First-principles data

At the PBEsol level, a (11-20)-oriented CsLaTe2 surface [R3m, no. 160] (d_slab = 7.0 Å) shows an ionization potential of 4.0 eV.

According to r²SCAN+SOC, neutral antisite Mo on the Zr sublattice (site 1 of 2) in Zr2TaMoC4 [P1, no. 1] (32-atom host supercell, chemical potentials taken from the elemental phases) (remark: doubtful: it includes the strain energy of another functional's geometry) has an energy of formation of 2.2 eV.

According to PBEsol, a neutral Ru-on-Br antisite in K2RuBr6 [Fm-3m] (36-atom cell) (remark: doubtful: the cell, or its vacuum, may be too small for this result) has a spin polarization near EF of -45.62 % and a total spin magnetic moment of the cell of 4.109 μB.

At the MACE-MPA-0 (machine-learned potential) level, a neutral Au vacancy (next to 6 Au, 2 La and 4 Zn) in LaAu7Zn5 [C2] (26-atom cell, from the pure elements) (remark: doubtful) shows an energy of formation of 0.8 eV.

According to PBEsol, a (100)-oriented BaMgAg surface [P4/nmm, no. 129] (d_slab = 4.7 Å) has a γ_surf of 0.5 J/m2.

At the PBEsol level, a (11-20)-oriented RbCrVCl6 surface [P312, no. 149] (d_slab = 12.4 Å) shows an electron affinity χ of 4.7 eV.

According to r2SCAN, MgCd3S3Se [Cm, no. 8] has a calculated electronic band gap of 1.7 eV.

According to PET-OMat-S (machine-learned potential), a (100)-oriented HfNi2Si2 surface [P4/nmm, no. 129] (d_slab = 7.4 Å) has a γ_surf of 1.9 J/m2.